DFT results

Within r2SCAN+U, Mn$_2$O$_6$Ti (C2/m) is found to have a magnetic moment of 0.00 μ_B/atom.
Within r2SCAN+rVV10, I$_2$OTi$_2$ (I4/mmm) is found to have a magnetic moment of 0.00 μ_B/atom.
Within r2SCAN+rVV10, BaSeF (C2/m) is found to have a magnetic moment of 0.00 μ_B/atom.
HfI$_6$Tl$_2$ (P$\bar{3}$) was studied in r2SCAN+rVV10, where its magnetic moment equals 0.00 μ_B/atom.
Within PBE, B$_2$O$_8$V$_3$ (C2/m) is found to have a magnetic moment of 0.38 μ_B/atom.
Cd$_2$PoTe (I$\bar{4}$2d) was studied in r2SCAN+rVV10, where its magnetic moment equals 0.00 μ_B/atom.
Within r2SCAN, Tl$_2$Te$_3$ (dithallium tritelluride) (C2/c) is found to have a magnetic moment of 0.00 μ_B/atom.
Within r2SCAN, BaMnNa$_3$O$_5$ (P1) is found to have a magnetic moment of 0.00 μ_B/atom.
Within r2SCAN, NpAsSe (P21/m) is found to have a magnetic moment of 0.00 μ_B/atom.
Fe2CrO4F2 (P42/mnm) was studied in r2SCAN+rVV10 (remark: the magnetic order is undecided), where its magnetic moment equals 0.00 μ_B/atom.
Within r2SCAN, Au$_3$Ca$_2$MgP$_3$ (P6$_3$/mmc) is found to have a magnetic moment of 0.00 μ_B/atom.
Within PBE, BiCl$_3$Gd$_2$O$_3$ (Pmmn) is found to have a magnetic moment of 0.00 μ_B/atom.